Simulation summary

the reaction HCOOH* + Cl* → HCOO* + HCl* on Mo(110) precovered with 8.0 Cl per nm², 1.12 nm² cell
functional: harmonic transition-state theory on rev-vdW-DF2
remark: this method missed its lab check on clean surfaces' barriers; the layer rearranges into a higher form than its reference, and a lower one may exist; the barrier may be far too high, as the path may not begin at the reactant's lowest pose; may be too fast, as any rise to the separated fragments isn't counted
log10 of the site-normalized forward rate constant in s⁻¹ at unit coverages, 200 °C: 1.4
log10 of the site-normalized forward rate constant in s⁻¹ at unit coverages, 300 °C: 3.7
log10 of the site-normalized forward rate constant in s⁻¹ at unit coverages, 400 °C: 5.3

the reaction TiCpCl3* + SiI3* → TiCpCl2* + SiClI3* on Si-terminated TiSi(210) (axes b < c < a)
functional: harmonic transition-state theory on r2SCAN+rVV10//rev-vdW-DF2
remark: the same calculation in rev-vdW-DF2 missed its lab check on barriers; an adsorbate has partly split; a lower path, on which other bonds change too, may exist; a much lower path may exist; further bonds break past the saddle
log10 of the site-normalized forward rate constant in s⁻¹ at unit coverages, 200 °C: 0.3
log10 of the site-normalized forward rate constant in s⁻¹ at unit coverages, 300 °C: 2.3
log10 of the site-normalized forward rate constant in s⁻¹ at unit coverages, 400 °C: 3.8
base-10 logarithm of the per-site reverse rate constant in s⁻¹ at 300 °C and unit coverages: 2.8

splitting of cyclo[CH(SiCl3)CHCHCHCH]* into cyclopentadienyl* and SiCl3* on C54-type TiSi2(111) with Si termination
functional: harmonic transition-state theory on rev-vdW-DF2
remark: this method missed its lab check on barriers; a lower path, on which other bonds change too, may exist
log10 of the rate constant of the forward reaction in s⁻¹ at 200 °C: 1.5
log10 of the rate constant of the forward reaction in s⁻¹ at 300 °C: 3.5
log10 of the rate constant of the forward reaction in s⁻¹ at 400 °C: 5.0
log10 of the reaction probability per incident gas molecule at 300 °C: -9.0

the reaction H2O* + F* → HF* + OH* on Rh(211)
functional: harmonic transition-state theory on optB88-vdW//rev-vdW-DF2
remark: the same calculation in rev-vdW-DF2 missed its lab check on barriers; the saddle is mainly another motion than the bond's breaking
log10 of the site-normalized forward rate constant in s⁻¹ at unit coverages, 200 °C: 9.5
log10 of the site-normalized forward rate constant in s⁻¹ at unit coverages, 300 °C: 9.7
log10 of the site-normalized forward rate constant in s⁻¹ at unit coverages, 400 °C: 9.9
base-10 logarithm of the per-site reverse rate constant in s⁻¹ at 300 °C and unit coverages: 11.0

reaction AlH(Me-amd)* → Al(Me-amd)* + H* on Ru(0001), Me-amd: N,N'-dimethylacetamidinate
functional: harmonic transition-state theory on rev-vdW-DF2
remark: this method missed its lab check on barriers
log10 of the rate constant of the forward reaction in s⁻¹ at 200 °C: 11.6
log10 of the rate constant of the forward reaction in s⁻¹ at 300 °C: 11.2
log10 of the rate constant of the forward reaction in s⁻¹ at 400 °C: 11.0

dissociation of adsorbed Sc(CH3C(O)CHC(CH2)O) into adsorbed Sc and adsorbed CH3C(O)CHC(CH2)O on Al/Sc-terminated Al3Sc(111)
functional: harmonic transition-state theory on rev-vdW-DF2
remark: this method missed its lab check on barriers; the saddle has no imaginary mode on a rigid slab; DFT didn't follow the whole path
log10 of the rate constant of the forward reaction in s⁻¹ at 200 °C: -7.9
log10 of the rate constant of the forward reaction in s⁻¹ at 300 °C: -4.3
log10 of the rate constant of the forward reaction in s⁻¹ at 400 °C: -1.9
base-10 logarithm of the per-site reverse rate constant in s⁻¹ at 300 °C and unit coverages: 7.3

dissociation of adsorbed AlHI into AlI* and H* on Al-terminated θ-CuAl2(001)
functional: harmonic transition-state theory on RPBE//rev-vdW-DF2
log10 of the rate constant of the forward reaction in s⁻¹ at 200 °C: 8.4
log10 of the rate constant of the forward reaction in s⁻¹ at 300 °C: 9.2
log10 of the rate constant of the forward reaction in s⁻¹ at 400 °C: 9.8
base-10 logarithm of the per-site reverse rate constant in s⁻¹ at 300 °C and unit coverages: 9.9

CH3CHCH2* → CH2CHCH2* + H* on the Si-terminated CoSi2(111) surface
functional: harmonic transition-state theory on optB88-vdW//rev-vdW-DF2
remark: the same calculation in rev-vdW-DF2 missed its lab check on barriers
log10 of the rate constant of the forward reaction in s⁻¹ at 200 °C: 8.4
log10 of the rate constant of the forward reaction in s⁻¹ at 300 °C: 9.3
log10 of the rate constant of the forward reaction in s⁻¹ at 400 °C: 10.0
base-10 logarithm of the per-site reverse rate constant in s⁻¹ at 300 °C and unit coverages: 8.4
log10 of the reaction probability per incident gas molecule at 300 °C: -4.1